Simulation summary

According to HSE06, Lu3Au3Sb4 (space group #220) has a theoretical smallest direct gap of 1.19 eV.
According to HSE06, Mg3NF3 (space group #221) has a theoretical smallest direct gap of 5.41 eV.
According to HSE06, MgBe2H6 (space group #15) has a theoretical smallest direct gap of 6.10 eV.
At the HSE06 level, KSbSe2 (space group #15) shows a theoretical smallest direct gap of 1.80 eV.